SrCaAg2P2 [P-3m1] by PET-OMAD-S (machine-learned potential) => heat of formation -0.79 eV per atom
LaAuZn2Ge [Imm2] by HSE => theoretical energy band gap 0.00 eV
MgYNiCu [F-43m] by SCAN => average volume per atom 17.2 Å3/atom
PdCo3Si4 [R3] by r²SCAN => average volume per atom 11.4 Å3/atom